| Crystal | Space group | Theory | Result |
|---|---|---|---|
| Tl3Cd2SbO6 | C2/m | r2SCAN shifted to the HSE06 gap | computed onset–gap separation (E_onset − E_gap) 0.78 eV; direct absorption edge (α = 10 μm⁻¹) 2.77 eV; 589 nm absorption coefficient due to k-conserving transitions 0.39 per μm; ideal solar cell efficiency for a 0.5 μm thick absorber with direct absorption only 12.3 % |
| Y4CSeS2 | P2/m | r²SCAN | R(450 nm) 22 %; R(550 nm) 23 %; R(633 nm) 20 %; R(650 nm) 24 % |
| Mn2CrTi3(PO4)6 | R3 | r2SCAN+U | net spin moment 0.2 μB per atom |
| intermetallic MnCu4In | P63mc | r²SCAN | electric field gradient (EFG) V_zz at manganese nuclei -1.04 ×10²¹ V/m²; EFG asymmetry (Mn) 0.00; Mn quadrupolar coupling constant C_Q (absolute value) 8.33 MHz; highest nuclear quadrupole resonance frequency of manganese 2.50 MHz; electric field gradient (EFG) V_zz at indium nuclei -2.74 ×10²¹ V/m²; EFG asymmetry (In) 0.00 |